DFT results

r²SCAN predicts that the (100) surface plane of TbAgTe2 in P-42_1m, no. 113 (3.5 Å thick film) (remark: not the ground state) has an ionization energy of 5.22 eV.
HISS+SOC gives the (010) surface of K2PdF3Br in Amm2 (9.9 Å film) an ionization energy of 6.57 eV.
HSE06 predicts that the (110) surface plane of Ca2Cr3O8 in C2/m, no. 12 (10.2 Å thick film) (remark: doubtful: the cells may be in different spin or electronic states, so their differences needn't come from the stated change) has an ionization energy of 5.98 eV.
HISS+SOC predicts that a thin film exposing the (11-20) face of MgZn2P2 (thickness ≈ 8 Å, indices referred to the ordered cell, Be substituted for the outermost Zn) has an ionization energy of 5.58 eV.